DFT results

Ca2MgTe2S [Immm, No. 71]; DFT (PBEsol) (remark: doubtful: the cell and its end members may not have kept one structure); excess enthalpy over a mechanical mixture of Immm Ca2MgS3 and Immm Ca2MgTe3: 42.69 meV atom⁻¹